compound & symmetry & functional & remark & calculated energy band gap [eV] \\
\hline
LaNbSe₄ & C2/c & M06 & doubtful & 1.11 \\